Relaxed structures from a DFT study of Ir on Si's site at the 30° Shockley partial in Si (Fd-3m)

They can include metastable forms and reference structures, such as a clean host or a free molecule. Learned potentials proposed many of the starting structures, and made any amorphous part.

The defect in the perfect supercell (IrSi575, charge +1), relaxed in r2SCAN:
576
Lattice="20.0042 -18.8602 0 20.0042 18.8602 0 0 0 15.3993" pbc="T T T"
Si 20.005 -16.501 0
Si 22.228 -15.716 0
Si 15.559 -13.359 0
Si 22.227 -13.359 0
Si 17.782 -12.574 0
Si 24.451 -12.573 0
Si 11.114 -10.216 0
Si 17.782 -10.216 0
Si 24.449 -10.216 -0.001
Si 13.337 -9.43 0
Si 20.005 -9.429 0
Si 26.675 -9.43 0.001
Si 13.336 -7.073 0
Si 20.005 -7.072 0
Si 8.891 -6.287 0
Si 15.559 -6.287 0
Si 22.228 -6.285 0
Si 28.908 -6.276 0.008
Si 8.891 -3.93 0
Si 15.559 -3.929 0
Si 22.225 -3.928 0
Si 28.888 -3.924 0
Si 35.568 -3.923 0.006
Si 31.112 -3.158 0.009
Si 4.447 -3.144 0
Si 11.114 -3.144 0
Si 17.781 -3.142 0
Si 24.447 -3.142 0.001
Si 4.446 -0.786 0
Si 11.113 -0.787 0
Si 17.781 -0.785 0
Si 24.448 -0.784 0
Si 37.788 -0.784 0.001
Si 0.003 0.002 0
Si 6.668 -0.001 0
Si 13.336 -0.001 0
Si 20.003 0.001 0
Si 26.67 0.002 0.001
Si 33.342 -0.002 0.002
Si 6.668 2.357 0
Si 13.336 2.357 0
Si 20.004 2.358 0
Si 26.672 2.359 0
Si 33.341 2.358 -0.001
Si 8.89 3.141 0
Si 15.558 3.142 0.001
Si 22.227 3.144 0
Si 28.895 3.142 0
Si 35.564 3.143 0
Si 8.889 5.499 0.001
Si 15.56 5.5 0.001
Si 22.227 5.501 0
Si 28.896 5.5 0
Si 11.112 6.28 0.001
Si 17.783 6.285 0
Si 24.45 6.287 0
Si 31.118 6.286 0
Si 11.11 8.638 0.005
Si 17.785 8.642 0
Si 24.45 8.644 0
Si 20.007 9.43 0
Si 26.673 9.429 0
Si 20.006 11.787 0.001
Si 26.672 11.787 0
Si 22.228 12.574 0
Si 22.228 14.931 0
Si 17.788 15.72 0.001
Si 18.894 -15.716 1.925
Si 18.894 -13.358 1.925
Si 25.56 -13.361 1.925
Si 14.448 -12.574 1.925
Si 21.117 -12.573 1.925
Si 14.448 -10.216 1.925
Si 21.116 -10.215 1.924
Si 27.782 -10.219 1.927
Si 10.003 -9.431 1.925
Si 16.671 -9.43 1.925
Si 23.34 -9.43 1.925
Si 10.002 -7.073 1.925
Si 16.671 -7.072 1.925
Si 23.343 -7.073 1.921
Si 30.003 -7.078 1.93
Si 12.225 -6.287 1.925
Si 18.894 -6.286 1.925
Si 25.568 -6.284 1.924
Si 32.215 -6.276 1.92
Si 5.557 -3.93 1.925
Si 12.225 -3.93 1.925
Si 18.892 -3.928 1.925
Si 25.559 -3.928 1.924
Si 32.233 -3.924 1.93
Si 7.78 -3.144 1.925
Si 14.447 -3.144 1.925
Si 21.115 -3.142 1.925
Si 27.78 -3.14 1.929
Si 34.454 -3.139 1.928
Si 1.112 -0.786 1.925
Si 7.779 -0.787 1.925
Si 14.447 -0.786 1.925
Si 21.115 -0.785 1.925
Si 27.783 -0.784 1.925
Si 34.455 -0.783 1.927
Si 3.335 0 1.925
Si 10.002 -0.001 1.925
Si 16.669 0.001 1.925
Si 23.337 0.001 1.925
Si 30.007 -0.007 1.925
Si 36.677 0.002 1.926
Si 3.334 2.357 1.925
Si 10.002 2.357 1.925
Si 16.67 2.358 1.925
Si 23.338 2.358 1.925
Si 30.009 2.354 1.922
Si 36.676 2.36 1.926
Si 5.556 3.142 1.925
Si 12.224 3.141 1.925
Si 18.892 3.143 1.925
Si 25.56 3.144 1.925
Si 32.23 3.142 1.925
Si 12.224 5.499 1.926
Si 18.894 5.501 1.925
Si 25.561 5.501 1.925
Si 32.23 5.501 1.924
Si 7.778 6.284 1.926
Si 14.443 6.29 1.919
Si 21.116 6.286 1.925
Si 27.784 6.286 1.925
Si 21.117 8.644 1.925
Si 27.784 8.643 1.925
Si 14.448 8.653 1.926
Si 9.999 9.427 1.928
Si 16.67 9.43 1.922
Si 23.339 9.43 1.925
Si 16.662 11.785 1.926
Si 23.338 11.787 1.925
Si 18.889 12.577 1.919
Si 25.561 12.573 1.925
Si 18.894 14.932 1.926
Si 21.118 15.717 1.925
Si 20.005 -16.502 3.85
Si 22.227 -15.717 3.85
Si 15.56 -13.358 3.85
Si 22.227 -13.359 3.85
Si 17.783 -12.572 3.85
Si 24.449 -12.574 3.85
Si 11.114 -10.216 3.85
Si 17.782 -10.215 3.85
Si 24.448 -10.217 3.85
Si 13.337 -9.43 3.85
Si 20.006 -9.429 3.85
Si 13.337 -7.073 3.85
Si 20.007 -7.072 3.848
Si 22.231 -6.285 3.848
Si 8.891 -3.93 3.85
Si 15.559 -3.929 3.85
Si 22.227 -3.929 3.85
Si 28.895 -3.929 3.85
Si 4.446 -3.144 3.85
Si 11.113 -3.144 3.85
Si 4.445 -0.787 3.85
Si 11.113 -0.786 3.85
Si 24.45 -0.785 3.849
Si 0.002 0.001 3.85
Si 6.668 -0.001 3.85
Si 13.336 -0.001 3.85
Si 6.667 2.356 3.85
Si 13.335 2.357 3.85
Si 26.673 2.358 3.85
Si 8.89 3.141 3.85
Si 15.556 3.147 3.848
Si 28.896 3.14 3.848
Si 15.557 5.507 3.848
Si 28.897 5.499 3.848
Si 17.78 6.288 3.849
Si 31.119 6.286 3.85
Si 13.332 9.43 3.849
Si 20.003 9.431 3.849
Si 13.341 11.784 3.848
Si 19.998 11.787 3.848
Si 15.557 12.578 3.85
Si 22.223 12.574 3.848
Si 22.227 14.931 3.85
Si 26.671 -9.431 3.851
Si 26.672 -7.074 3.851
Si 8.89 -6.288 3.85
Si 15.56 -6.286 3.85
Si 28.892 -6.285 3.853
Si 35.566 -3.926 3.852
Si 17.781 -3.142 3.85
Si 24.449 -3.143 3.85
Si 31.116 -3.141 3.853
Si 17.781 -0.784 3.85
Si 31.12 -0.784 3.851
Si 37.788 -0.784 3.85
Si 20.004 0.001 3.85
Si 26.672 0.001 3.85
Si 33.342 0.002 3.851
Si 20.004 2.358 3.85
Si 33.342 2.36 3.85
Si 22.226 3.144 3.85
Si 35.565 3.145 3.85
Si 8.889 5.499 3.85
Si 22.227 5.501 3.85
Si 11.112 6.284 3.85
Si 24.45 6.287 3.85
Si 11.111 8.641 3.851
Si 17.781 8.645 3.85
Si 24.45 8.644 3.85
Si 26.673 9.428 3.85
Si 26.671 11.786 3.851
Si 17.784 15.719 3.85
Si 18.894 -15.716 5.775
Si 18.893 -13.358 5.775
Si 25.56 -13.361 5.775
Si 14.449 -12.572 5.775
Si 21.116 -12.573 5.775
Si 14.449 -10.215 5.775
Si 21.115 -10.216 5.775
Si 27.782 -10.218 5.774
Si 10.003 -9.431 5.775
Si 16.672 -9.429 5.775
Si 23.338 -9.43 5.775
Si 10.003 -7.074 5.775
Si 16.673 -7.072 5.775
Si 23.338 -7.073 5.775
Si 30.006 -7.075 5.774
Si 12.225 -6.287 5.775
Si 18.897 -6.286 5.775
Si 25.559 -6.286 5.775
Si 32.222 -6.282 5.775
Si 5.556 -3.93 5.775
Si 12.225 -3.929 5.775
Si 18.893 -3.928 5.774
Si 25.561 -3.929 5.775
Si 32.231 -3.927 5.774
Si 7.779 -3.145 5.775
Si 14.447 -3.143 5.775
Si 21.115 -3.143 5.774
Si 27.783 -3.142 5.774
Si 34.453 -3.14 5.775
Si 1.112 -0.785 5.775
Si 7.779 -0.787 5.774
Si 14.447 -0.786 5.775
Si 21.116 -0.785 5.775
Si 27.784 -0.785 5.775
Si 34.454 -0.783 5.775
Si 3.335 0 5.775
Si 10.002 -0.002 5.774
Si 16.668 0.004 5.775
Si 23.338 0 5.775
Si 30.006 0.001 5.775
Si 36.676 0.002 5.775
Si 3.334 2.357 5.775
Si 10.001 2.356 5.774
Si 16.668 2.363 5.775
Si 23.339 2.358 5.775
Si 30.008 2.358 5.775
Si 36.676 2.359 5.775
Si 5.556 3.142 5.775
Si 12.224 3.142 5.775
Si 18.892 3.145 5.775
Si 25.561 3.143 5.775
Si 32.23 3.144 5.775
Si 12.224 5.499 5.774
Si 18.892 5.503 5.775
Si 25.562 5.501 5.775
Si 32.23 5.502 5.775
Si 7.778 6.285 5.775
Si 14.445 6.288 5.775
Si 21.114 6.288 5.775
Si 27.785 6.283 5.775
Si 14.448 8.645 5.775
Si 21.114 8.645 5.775
Si 27.785 8.641 5.775
Si 9.999 9.428 5.774
Si 16.669 9.431 5.775
Si 23.337 9.43 5.775
Si 16.67 11.787 5.775
Si 23.333 11.787 5.775
Si 18.891 12.576 5.775
Si 25.558 12.573 5.775
Si 18.894 14.932 5.775
Si 21.117 15.718 5.775
Si 20.005 -16.502 7.7
Si 22.227 -15.717 7.7
Si 15.56 -13.358 7.7
Si 22.227 -13.359 7.699
Si 17.783 -12.572 7.7
Si 24.449 -12.574 7.699
Si 11.114 -10.216 7.7
Si 17.783 -10.215 7.7
Si 24.448 -10.217 7.699
Si 13.337 -9.43 7.7
Si 20.006 -9.429 7.7
Si 26.671 -9.431 7.698
Si 13.337 -7.073 7.699
Si 20.007 -7.072 7.701
Si 26.671 -7.074 7.698
Si 8.89 -6.288 7.699
Si 15.56 -6.286 7.699
Si 22.231 -6.285 7.701
Si 28.892 -6.285 7.695
Si 8.891 -3.93 7.699
Si 15.559 -3.929 7.699
Si 22.226 -3.929 7.7
Si 28.895 -3.929 7.7
Si 35.566 -3.926 7.698
Si 4.446 -3.144 7.7
Si 11.113 -3.144 7.7
Si 17.781 -3.142 7.699
Si 24.448 -3.142 7.699
Si 31.116 -3.14 7.696
Si 4.445 -0.787 7.7
Si 11.113 -0.786 7.699
Si 17.781 -0.784 7.699
Si 24.45 -0.785 7.7
Si 31.12 -0.784 7.699
Si 37.788 -0.784 7.699
Si 0.002 0.001 7.699
Si 6.668 -0.001 7.7
Si 13.336 -0.001 7.7
Si 20.004 0.001 7.699
Si 26.672 0.001 7.699
Si 33.342 0.002 7.699
Si 6.667 2.356 7.699
Si 13.335 2.357 7.699
Si 20.004 2.358 7.699
Si 26.673 2.358 7.7
Si 33.342 2.36 7.699
Si 8.89 3.141 7.699
Si 15.556 3.147 7.702
Si 22.227 3.144 7.699
Si 28.896 3.14 7.701
Si 35.565 3.145 7.7
Si 8.889 5.499 7.699
Si 15.557 5.507 7.701
Si 22.227 5.501 7.699
Si 28.897 5.498 7.701
Si 11.112 6.284 7.699
Si 17.78 6.288 7.701
Si 24.45 6.287 7.699
Si 31.119 6.286 7.7
Si 11.111 8.641 7.698
Si 17.781 8.645 7.699
Si 24.45 8.644 7.699
Si 13.332 9.43 7.7
Si 20.003 9.431 7.701
Si 26.673 9.428 7.699
Si 13.341 11.785 7.702
Si 19.998 11.787 7.701
Si 26.672 11.786 7.699
Si 15.557 12.578 7.7
Si 22.223 12.574 7.702
Si 22.227 14.931 7.699
Si 17.784 15.719 7.699
Si 18.895 -15.715 9.624
Si 18.894 -13.358 9.625
Si 25.56 -13.361 9.624
Si 14.448 -12.574 9.625
Si 21.117 -12.573 9.625
Si 14.448 -10.216 9.625
Si 21.116 -10.215 9.625
Si 27.782 -10.219 9.622
Si 10.003 -9.431 9.624
Si 16.671 -9.43 9.625
Si 23.34 -9.43 9.624
Si 10.002 -7.073 9.624
Si 16.671 -7.072 9.625
Si 23.343 -7.073 9.628
Si 30.003 -7.078 9.618
Si 12.225 -6.287 9.624
Si 18.894 -6.285 9.625
Si 25.568 -6.284 9.625
Si 32.214 -6.276 9.63
Si 5.557 -3.93 9.624
Si 12.225 -3.93 9.624
Si 18.892 -3.928 9.624
Si 25.559 -3.928 9.624
Si 32.233 -3.924 9.618
Si 7.78 -3.144 9.624
Si 14.447 -3.144 9.624
Si 21.115 -3.142 9.624
Si 27.779 -3.14 9.62
Si 34.454 -3.139 9.621
Si 1.112 -0.785 9.624
Si 7.779 -0.787 9.624
Si 14.447 -0.786 9.624
Si 21.115 -0.785 9.624
Si 27.783 -0.784 9.625
Si 34.455 -0.783 9.622
Si 3.335 0 9.624
Si 10.002 -0.001 9.624
Si 16.669 0 9.624
Si 23.337 0.001 9.624
Si 30.007 -0.008 9.625
Si 36.677 0.002 9.624
Si 3.334 2.357 9.624
Si 10.002 2.357 9.624
Si 16.67 2.358 9.624
Si 23.338 2.358 9.624
Si 30.009 2.354 9.628
Si 36.676 2.36 9.624
Si 5.557 3.142 9.624
Si 12.224 3.141 9.624
Si 18.893 3.143 9.624
Si 25.56 3.144 9.624
Si 32.23 3.142 9.624
Si 12.224 5.499 9.623
Si 18.894 5.501 9.624
Si 25.561 5.501 9.624
Si 32.23 5.501 9.625
Si 7.778 6.284 9.623
Si 14.443 6.29 9.63
Si 21.116 6.286 9.624
Si 27.784 6.285 9.624
Si 21.117 8.644 9.624
Si 27.784 8.643 9.624
Si 14.448 8.653 9.624
Si 9.999 9.427 9.621
Si 16.67 9.431 9.628
Si 23.339 9.43 9.624
Si 16.662 11.785 9.624
Si 23.338 11.787 9.624
Si 18.888 12.577 9.63
Si 25.561 12.573 9.624
Si 18.895 14.932 9.623
Si 21.118 15.717 9.624
Si 20.005 -16.501 11.549
Si 22.228 -15.716 11.549
Si 15.559 -13.359 11.55
Si 22.227 -13.359 11.55
Si 17.782 -12.573 11.549
Si 24.451 -12.573 11.549
Si 11.114 -10.216 11.549
Si 17.782 -10.216 11.55
Si 13.337 -9.43 11.549
Si 20.005 -9.429 11.549
Si 26.675 -9.431 11.547
Si 13.336 -7.073 11.549
Si 20.005 -7.072 11.55
Si 8.891 -6.288 11.549
Si 15.559 -6.287 11.549
Si 22.228 -6.285 11.549
Si 28.908 -6.276 11.54
Si 8.891 -3.93 11.549
Si 15.559 -3.929 11.549
Si 22.225 -3.928 11.549
Si 28.887 -3.924 11.549
Si 35.568 -3.923 11.544
Si 31.112 -3.158 11.54
Si 4.447 -3.144 11.549
Si 11.114 -3.144 11.549
Si 17.781 -3.142 11.549
Si 24.447 -3.142 11.549
Si 4.446 -0.786 11.549
Si 11.113 -0.787 11.549
Si 17.781 -0.785 11.549
Si 24.448 -0.784 11.549
Si 37.788 -0.784 11.549
Si 0.003 0.002 11.55
Si 6.669 -0.001 11.549
Si 13.336 -0.001 11.549
Si 20.004 0.001 11.549
Si 26.67 0.002 11.549
Si 33.342 -0.002 11.548
Si 6.668 2.357 11.549
Si 13.336 2.357 11.549
Si 20.004 2.358 11.549
Si 26.672 2.359 11.549
Si 8.89 3.141 11.549
Si 15.558 3.142 11.549
Si 22.227 3.144 11.549
Si 28.895 3.142 11.549
Si 35.564 3.143 11.549
Si 8.889 5.499 11.548
Si 15.56 5.5 11.549
Si 22.227 5.501 11.549
Si 28.896 5.5 11.549
Si 11.112 6.28 11.548
Si 17.783 6.285 11.549
Si 24.45 6.287 11.549
Si 31.118 6.286 11.549
Si 11.11 8.638 11.543
Si 17.785 8.642 11.549
Si 24.45 8.644 11.549
Si 20.007 9.43 11.549
Si 26.673 9.429 11.549
Si 20.006 11.787 11.549
Si 26.672 11.787 11.549
Si 22.228 12.574 11.549
Si 22.228 14.931 11.549
Si 17.788 15.72 11.549
Si 24.449 -10.216 11.55
Si 26.675 -7.076 11.556
Si 31.123 -0.787 11.557
Si 33.341 2.358 11.55
Si 13.326 9.425 11.565
Si 13.319 11.799 11.58
Si 15.56 12.584 11.566
Si 18.892 -15.72 13.474
Si 18.892 -13.361 13.474
Si 25.563 -13.355 13.474
Si 14.448 -12.574 13.474
Si 21.115 -12.574 13.474
Si 14.448 -10.216 13.474
Si 21.115 -10.216 13.474
Si 27.783 -10.209 13.474
Si 10.003 -9.431 13.474
Si 16.671 -9.43 13.474
Si 23.339 -9.43 13.474
Si 10.002 -7.073 13.474
Si 16.671 -7.072 13.474
Si 23.338 -7.073 13.474
Si 30.039 -7.062 13.473
Si 12.225 -6.287 13.474
Si 18.893 -6.286 13.474
Si 25.562 -6.284 13.474
Ir 32.228 -6.284 13.475
Si 32.229 -3.96 13.474
Si 5.557 -3.93 13.474
Si 12.225 -3.93 13.474
Si 18.892 -3.928 13.474
Si 25.557 -3.927 13.474
Si 34.463 -3.158 13.474
Si 7.78 -3.144 13.474
Si 14.447 -3.144 13.474
Si 21.114 -3.142 13.474
Si 27.778 -3.14 13.474
Si 1.113 -0.784 13.474
Si 7.779 -0.787 13.474
Si 14.447 -0.786 13.474
Si 21.115 -0.785 13.474
Si 27.78 -0.783 13.474
Si 34.445 -0.787 13.474
Si 3.337 0.001 13.474
Si 10.002 -0.001 13.474
Si 16.669 0.001 13.474
Si 23.337 0.001 13.474
Si 30.004 -0.002 13.475
Si 36.675 -0.007 13.474
Si 3.336 2.36 13.474
Si 10.002 2.357 13.474
Si 16.67 2.358 13.474
Si 23.338 2.358 13.474
Si 30.008 2.358 13.474
Si 36.672 2.355 13.474
Si 5.56 3.145 13.474
Si 12.224 3.142 13.474
Si 18.893 3.143 13.474
Si 25.56 3.144 13.474
Si 32.23 3.143 13.475
Si 12.225 5.5 13.474
Si 18.894 5.5 13.474
Si 25.561 5.501 13.474
Si 32.23 5.501 13.474
Si 7.786 6.289 13.474
Si 14.448 6.28 13.474
Si 21.116 6.286 13.474
Si 27.784 6.285 13.474
Si 14.455 8.639 13.474
Si 21.117 8.644 13.474
Si 27.784 8.643 13.474
Si 10.02 9.425 13.474
Si 16.675 9.427 13.474
Si 23.34 9.43 13.474
Si 16.678 11.783 13.474
Si 23.338 11.787 13.474
Si 18.9 12.575 13.474
Si 25.561 12.573 13.474
Si 18.894 14.932 13.474
Si 21.118 15.718 13.474
Si 26.676 -7.076 15.392
Si 31.122 -0.787 15.393
Si 13.327 9.424 15.383
Si 13.321 11.798 15.37
Si 15.561 12.584 15.383
